Computed values

crystal, symmetry, functional, spectral reflectance R(λ) at 450 nm [%], spectral reflectance R(λ) at 550 nm [%], spectral reflectance R(λ) at 633 nm [%], spectral reflectance R(λ) at 650 nm [%]
Sr4Au9Al13, P-6m2, r2SCAN meta-GGA, 50, 55, 65, 66
W4Mo3, I4/mmm, r2SCAN meta-GGA, 54, 57, 58, 57
strontium tantalum oxide Sr3Ta2O7, No. 139, r2SCAN meta-GGA, 4, 16, 66, 65
SrPt6Ga12, R-3m, r2SCAN meta-GGA, 59, 57, 59, 59
Ca-Rh-Ga-Sn compound Ca2Rh4GaSn3, No. 115, r2SCAN meta-GGA, 51, 56, 61, 63
strontium iridium platinum germanide Sr2Ir3PtGe4, No. 115, r2SCAN meta-GGA, 48, 52, 59, 62
Sc3RuPd2, P4/mmm, r2SCAN meta-GGA, 38, 41, 53, 55
Y-Ni-Cu compound Y2NiCu3, No. 25, r2SCAN meta-GGA, 56, 56, 61, 63
Ag4Te3Se2, No. 12, r2SCAN+rVV10, 34, 37, 38, 40
Sc-Ni-Ru compound Sc6NiRu, No. 139, r2SCAN meta-GGA, 44, 42, 47, 47
RhLa6P2S3, No. 12, r2SCAN+rVV10, 33, 28, 24, 24
Ti2FeCo, P4/mmm, r2SCAN meta-GGA, 52, 52, 54, 54
Ca-Mg-Cu compound Ca5MgCu2, No. 71, r2SCAN meta-GGA, 67, 73, 74, 75
Co5Pt, P-62m, r2SCAN meta-GGA, 66, 70, 69, 69
iron nickel gallium nitride FeNi2GaN, No. 123, r2SCAN meta-GGA, 43, 39, 44, 44
BaSrAl2Si2, P-3m1, r2SCAN meta-GGA, 40, 37, 33, 31
Y-Pd-Au compound YPd6Au6, No. 71, r2SCAN meta-GGA, 50, 57, 60, 60
AlInAu2Ag2Li2, No. 115, r2SCAN meta-GGA, 56, 60, 80, 82
YAu2Zn6, P4/mmm, r2SCAN meta-GGA, 61, 69, 68, 67
Zr-Au-Zn compound Zr4AuZn, No. 123, r2SCAN meta-GGA, 59, 56, 56, 57
scandium gold nitride Sc3AuN, No. 15, r2SCAN meta-GGA, 38, 39, 38, 38
niobium nickel silicide Nb3Ni2Si, No. 227, r2SCAN meta-GGA, 54, 54, 56, 57
calcium nickel germanide Ca3Ni2Ge3, No. 63, r2SCAN meta-GGA, 43, 46, 52, 52
Mn-Co compound MnCo, No. 166, r2SCAN meta-GGA, 55, 56, 60, 60
Ti-Ni-Rh compound Ti3Ni2Rh, No. 123, r2SCAN meta-GGA, 50, 39, 38, 40
Pd-Cu-Au compound Pd4Cu3Au2, No. 12, r2SCAN meta-GGA, 53, 59, 63, 64
Sc-Zr-Co compound Sc2ZrCo, No. 63, r2SCAN meta-GGA, 51, 54, 52, 52
Nb-Ir-In compound Nb2Ir2In, No. 127, r2SCAN meta-GGA, 53, 56, 58, 58
Sc-Zr-Rh compound ScZr4Rh, No. 12, r2SCAN meta-GGA, 55, 57, 60, 60
barium silver silicide BaAg3Si, No. 107, r2SCAN meta-GGA, 59, 54, 56, 55
La-Al-Sn compound La2AlSn2, No. 71, r2SCAN meta-GGA, 51, 53, 53, 53
Ti-Os-Be compound Ti5Os4Be, No. 123, r2SCAN meta-GGA, 61, 57, 56, 56